Task: estimate the PBEsol on r2SCAN+rVV10 geometries result for a slab model of the orthorhombic Pca21 ZrO2 (100) surface (free-standing, 6 cation layers) (polar axis [001], bare (1×2) slab, 1 Ca on Zr sites and 1 oxygen vacancy per 51 Å², dopants in the 2nd cation layer) (remark: the same calculation in r2SCAN+rVV10 missed its lab check; the doped film is only metastable with the dopants in the middle; includes a rearrangement of a face with the dopants in the middle).
Answer: E_seg(Ca) vs. slab center, negative means segregation is favored -0.496 eV per Ca